Computed values

Within DFT-r2SCAN, Si_As (site 2 of 2) in InGa₂P₂As (P3m1) (on 1 of 6 sublattice sites) is found to have a substitution energy of 1.7 eV.

Ge_Al in cubic titanium trialuminide (on 1 of 24 sublattice sites) was studied in BLYP (remark: doubtful: it includes the strain energy of another functional's geometry), where its substitution energy equals 1.0 eV.

Within DFT (LDA), Se substituting for Zn (site 2 of 5) in ZnS (Cm) (1 in 15) (remark: doubtful: it includes the strain energy of another functional's geometry) is found to have a substitution energy of 3.6 eV.

Sn substituting for Ta in L12 TaRh3 (Pm-3m) (1 in 8) was studied in DFT-r2SCAN, where its substitution energy equals 1.3 eV.

Within DFT-PBEsol, Pb_As in PdAsO₄ (I4₁md) (on 1 of 6 sublattice sites) is found to have a substitution energy of 1.2 eV.

Al substituting for Ge (site 2 of 3) in Y2Pt3NiGe4 (C222) (1 in 12) was studied in MACE-MPA-0 (machine-learned potential), where its substitution energy equals -1.0 eV.

Within r2SCAN+SOC, Sn_In in Mg₇In (Fm3̄m) (on 1 of 8 sublattice sites) (remark: doubtful: it includes the strain energy of another functional's geometry) is found to have a substitution energy of 0.0 eV.

Within DFT-r2SCAN, Nb substituting for Hf in Hf4CuSi (P4/mcc) (1 in 16) is found to have a substitution energy of 0.1 eV.

Within mBEEF, Sn_Ga (site 4 of 7) in Ga₇P₃As₄ (Imm2) (on 1 of 14 sublattice sites) (remark: doubtful: it includes the strain energy of another functional's geometry) is found to have a substitution energy of 2.0 eV.

Cu substituting for Pt in Cs2PtCl4 (P4/mmm) (1 in 4) was studied in r2SCAN+D3(BJ)-ATM, where its substitution energy equals -0.2 eV.

Within DFT (LDA), La_Ca in CaSc₂In₃ (P4/mmm) (on 1 of 4 sublattice sites) (remark: doubtful: it includes the strain energy of another functional's geometry) is found to have a substitution energy of 0.0 eV.

Ga_Ge in CuInGeO₄ (Cc) (on 1 of 4 sublattice sites) was studied in vdW-DF2 (remark: doubtful: it includes the strain energy of another functional's geometry), where its substitution energy equals -0.7 eV.

Within DFT-r2SCAN, Mn_Fe (site 1 of 2) in beta-iron disilicide (on 1 of 8 sublattice sites) is found to have a substitution energy of 0.2 eV.

Zn_Ag (site 3 of 3) in Ag₃Cu (P4/nmm) (on 1 of 24 sublattice sites) was studied in DFT-HSE06, where its substitution energy equals -0.3 eV.

P_N (next to 4 Hf) in LaCuHf₂N₄ (Cmcm) (on 1 of 16 sublattice sites) was studied in r2SCAN+SOC (remark: doubtful: it includes the strain energy of another functional's geometry), where its substitution energy equals 1.8 eV.

Within DFT-PBEsol, P_Te in KMgTlSiTe₄ (I222) (on 1 of 16 sublattice sites) is found to have a substitution energy of 1.6 eV.